Compound  Theory  Remark  Result
a single Re adatom on Ir(100)  transition-state theory on r²SCAN+rVV10  this method missed its lab check on barriers  rate per path of hopping in the easiest direction (25 °C) 1.2e-15 s⁻¹; rate per path of hopping in the easiest direction (100 °C) 3.8e-10 s⁻¹; rate per path of hopping in the easiest direction (250 °C) 0.00071 s⁻¹; rate per path of hopping in the easiest direction (400 °C) 2.1 s⁻¹
In_1 on Ta(110)  transition-state theory on PBEsol with r²SCAN+rVV10's prefactor  the same calculation in r2SCAN+rVV10 missed its lab check on barriers; only a scale, as the barrier is under 3 kT  rate per path of hopping in the easiest direction (400 °C) 1.6e+11 s⁻¹
a single Bi adatom on Au(111)  transition-state theory on r²SCAN+rVV10  this method missed its lab check on barriers  rate per path of hopping in the easiest direction (25 °C) 1.6e+09 s⁻¹; rate per path of hopping in the easiest direction (100 °C) 6.4e+09 s⁻¹; rate per path of hopping in the easiest direction (250 °C) 3.2e+10 s⁻¹; rate per path of hopping in the easiest direction (400 °C) 7.8e+10 s⁻¹
single Sn adatom on clean MgO(100)  transition-state theory on PBEsol with r²SCAN+rVV10's prefactor  the same calculation in r2SCAN+rVV10 missed its lab check on barriers; assumes that the spin changes freely along the path  rate per path of hopping in the easiest direction (25 °C) 360 s⁻¹; rate per path of hopping in the easiest direction (100 °C) 29000 s⁻¹; rate per path of hopping in the easiest direction (250 °C) 4.3e+06 s⁻¹; rate per path of hopping in the easiest direction (400 °C) 6.9e+07 s⁻¹
single F adatom on clean RuAl(110)  transition-state theory on RPBE with rev-vdW-DF2's prefactor  the same calculation in r2SCAN+rVV10 missed its lab check on barriers; only a scale, as the barrier is under 3 kT  rate per path of hopping in the easiest direction (25 °C) 1.1e+12 s⁻¹; rate per path of hopping in the easiest direction (100 °C) 1.3e+12 s⁻¹; rate per path of hopping in the easiest direction (250 °C) 1.6e+12 s⁻¹; rate per path of hopping in the easiest direction (400 °C) 1.8e+12 s⁻¹
a single Cu adatom on Al(111) with Ni in a quarter of its top layer  transition-state theory on PBEsol  not checked against measurements; a lower route may have been missed; the adatom is metastable, as it's lower once it enters or rearranges the surface; the clean slab's structure differs between functionals; the added element's arrangement is assumed; the prefactor is assumed, and may be tenfold off  rate per path of hopping in the easiest direction (25 °C) 2.1e-14 s⁻¹; rate per path of hopping in the easiest direction (100 °C) 5.5e-09 s⁻¹; rate per path of hopping in the easiest direction (250 °C) 0.0089 s⁻¹; rate per path of hopping in the easiest direction (400 °C) 26 s⁻¹
one Al adatom on strained Ru(0001) (εxx = εyy = +1.5%)  transition-state theory on r²SCAN+rVV10  not checked against measurements  rate per path of hopping in the easiest direction (25 °C) 6.3e+08 s⁻¹; rate per path of hopping in the easiest direction (100 °C) 3.7e+09 s⁻¹; rate per path of hopping in the easiest direction (250 °C) 2.7e+10 s⁻¹; rate per path of hopping in the easiest direction (400 °C) 8.3e+10 s⁻¹
lone magnesium adatom on monolayer MoTe₂  transition-state theory on PBEsol with r²SCAN+rVV10's prefactor  the same calculation in r2SCAN+rVV10 missed its lab check on barriers; only a scale, as the barrier is under 3 kT  rate per path of hopping in the easiest direction (100 °C) 1.9e+11 s⁻¹; rate per path of hopping in the easiest direction (250 °C) 4.4e+11 s⁻¹; rate per path of hopping in the easiest direction (400 °C) 7e+11 s⁻¹